- Mo(NH3)Br3* → MoBr3* + NH3* on the Mo/N-terminated β-Mo2N(001) surface: optB88-vdW//rev-vdW-DF2 (remark: the same calculation in rev-vdW-DF2 missed its lab check; the barrier may be far too high, as the path may not begin at the reactant's lowest pose; a reactant or product has no intact minimum; further bonds break past the saddle) ETS − EIS, with the adsorbed reactant as initial state 0.53 eV
- bare (-111) surface of monoclinic ZrO2, C atom (bonded to 2 C and F) of intact adsorbed hexafluorobutadiene, θ = 0.75 nm⁻²: r²SCAN ΔSCF on r²SCAN+rVV10 geometries (remark: not checked against measurements; at best metastable, as a reacted form is lower) core-level C 1s binding-energy shift relative to C bonded to 2 C and F in gaseous C4F6 -1.92 eV, initial-state part of the C 1s shift (relative to C bonded to 2 C and F in gaseous C4F6) -0.48 eV, final-state (screening) part of the C 1s shift (relative to C bonded to 2 C and F in gaseous C4F6) -1.44 eV
- conversion of surface-bound CH3CH2I to surface-bound C2H5 and one I adatom on Ru(0001) with acac preadsorbed at an areal density of 2.5 nm⁻², 1.59 nm² cell, acac: acetylacetonate: harmonic transition-state theory on RPBE//rev-vdW-DF2 (remark: the reactant is unbound in this method, so this means little) log10 k_fwd (s⁻¹) at 200 °C 7.2, log10 k_fwd (s⁻¹) at 300 °C 8.2, log10 k_fwd (s⁻¹) at 400 °C 8.9
- Ge–Ge bond scission in Ge(OH)3-GeH3 (Ge cluster model) by aqueous OH⁻ in the presence of N(CH3)4⁺, with 3 extra water molecules treated explicitly, 1 mol L⁻¹ preassembled etchant, via an associative pathway: B3LYP-D4/C-PCM (remark: this method missed its lab check; ωB97M-V's barriers for Ge and SiGe are far above those from measured etch rates) Gibbs free energy increase at 25 °C between the two points that define the ωB97M-V barrier 77.6 kJ mol⁻¹
- MFM capacitor of tetragonal (P4mm) PbZr0.5Ti0.5O3 (001) with its Ir-terminated IrAl(001) top and bottom electrodes shorted, 16 cation planes thick, ending in (Zr,Ti)O2 below and PbO above, ordered alloy, CsCl-type IrAl strained to fit the film, abrupt single-domain model, polarized away from the top interface: LDA on r²SCAN+rVV10 geometries (remark: the same calculation in HSE06 missed its lab check; the electrode is strained by up to 5.7%; carriers spilled into the film in r2SCAN+rVV10, so barriers and fields reflect a pinned band edge, not the interface) electron Schottky barrier height with polarization pointing away from the interface 1.10 eV, conduction-band offset from the electrode Fermi level (P toward the interface) -0.26 eV, hole SBH at the interface on the tail side of the polarization vector 1.25 eV, EF − EV at the interface that the polarisation points towards 2.62 eV
- fcc Ag, In–vacancy pair moving on the Ag sublattice, path: the lowest for long-range travel: DFT-PBEsol (remark: a rival form or path lies close; this method missed its lab check) energy barrier to migration with the cell volume changed hydrostatically by -1.5% 0.771 eV, energy barrier to migration with the cell volume changed hydrostatically by +1.5% 0.708 eV, migration energy at -2% biaxial strain in the (111) plane for the most favorable orientation 0.777 eV, migration energy at +2% biaxial strain in the (111) plane for the most favorable orientation 0.666 eV, migration energy at -1% strain under uniaxial stress along [100], most favorable orientation 0.715 eV, migration energy at +1% strain under uniaxial stress along [100], most favorable orientation 0.685 eV
- normal As-As bond with 2 extra F atoms near the Al2O3/GaAs(001) interface with As termination, 1.0 Å into the GaAs from its upper (001) interface with Al2O3, arsenic-terminated (interface 1): hybrid DFT (HSE06) (remark: one site in one model; a metastable level; the passivant doesn't stay bonded at the defect; the defect moves or rebonds away from this site; this method missed its lab check) energy of the 0/-1 transition level relative to the valence-band edge of GaAs 0.51 eV
- amorphous InGaZnO4 with no surface termination, recoil ejection of Zn from the surface, Zn recoil perpendicular to and away from the surface, site 1.55 Å below the outermost atom, 3 Zn–O surface bonds, cell area 1.16 nm², 0 K: HSE06 on r²SCAN geometries (remark: not checked against measurements; a learned potential made the glass) E_removal (neutral Zn to infinite separation, unrelaxed) 6.95 eV
- clean Mo(110), ordered monolayer of the alcohol C10H5F17O (R-OH → RO* + ½ H2, R = 1H,1H,2H,2H-perfluorodecyl), areal density 3.58 nm⁻², 1-molecule supercell: rev-vdW-DF2 (remark: this kind of calculation missed its lab check; such tilts were far too large) tilt angle of the tails relative to the surface normal 30 degrees
- Cu (Fm-3m), Co_Cu-B_i pair, 3.06 Å pair in a 108-site cell, 3 host atoms common to both first shells, B–Cu coordination number 6: DFT (r2SCAN) change in relaxation volume upon pair formation -0.1 Å³, largest displacement among the host lattice atoms 0.17 Å, QTAIM atomic charge q(Co) 0.23 e, closest Co-Cu contact 2.53 Å, off-centre shift of cobalt relative to its lattice site 0.00 Å, QTAIM atomic charge q(B) -0.24 e
- 4H-SiC, Sc substitutional on Si adjacent to a vanadium substitutional on Si, 4H polytype, charge +1, spin 1/2, on the quasi-cubic site of Si and the quasi-cubic site of Si, about C1 symmetry, nucleus: Sc with 5 C at 2.08 to 2.94 Å, part of the defect, 2.17 Å from the atom with the most spin: r²SCAN on HSE06 geometries (remark: not checked against measurements) ⁴⁵Sc quadrupolar coupling constant CQ -12.0 MHz
- Ti on W's site in free-standing monolayer WSSe (Janus 2H): hybrid DFT (HSE06) (remark: not checked against measurements) defect formation energy in the neutral charge state, with chemical potentials set by hcp Ti and bcc W -0.51 eV